DFT results

| Formula | Symmetry | Theory | Remark | Bulk modulus [GPa] |
|---|---|---|---|---|
| InNiO3 | R3c | PET-OMat-S (machine-learned potential) | - | 130 |
| Zr3NbBi | C2/m | SevenNet-0 (machine-learned potential) | doubtful: it relaxed to a cell whose proportions differ from the given one's by over 8% | 95 |
| La2Pd5PtGa | Cm, no. 8 | MACE-MPA-0 (machine-learned potential) | - | 105 |
| TaNbMoS5Se | P1, no. 1 | r2SCAN+D3(BJ) | - | 54 |
| HfAg4Au4 | Cm, no. 8 | MACE-MPA-0 (machine-learned potential) | - | 102 |
| TiTaCo2Al4 | P4mm, no. 99 | PBEsol | - | 140 |
| IrCo11 | P-6m2 | PBEsol | - | 247 |
| Ta4NiPt | I422 | PET-OMat-S (machine-learned potential) | - | 221 |
| In3AlP2SbAs | Cm, no. 8 | LDA | - | 64 |
| NiZn5 | Amm2, no. 38 | SevenNet-l3i5 (machine-learned potential) | - | 102 |
| Ba8Cu5AuZn2 | Fmm2, no. 42 | PET-OMAD-S (machine-learned potential) | doubtful: it relaxed to a cell whose proportions differ from the given one's by over 8% | 22 |
| VCr2Mn | I4/mmm, no. 139 | PET-OMat-S (machine-learned potential) | - | 213 |